Simulation summary

Task: estimate the r²SCAN result for a near-interfacial Si DB (three back bonds to C) with added F in model 3 of a stack of SiO$_2$ on {0001}-oriented 4H-SiC (0.7 Å deep in 4H-SiC, interface 1, Si-face (0001) 4H-SiC/SiO$_2$) (remark: one site in one model; shallow levels aren't counted; a lower structure may be missing).
Answer: stable charge state across the 4H-SiC band gap 0.00 e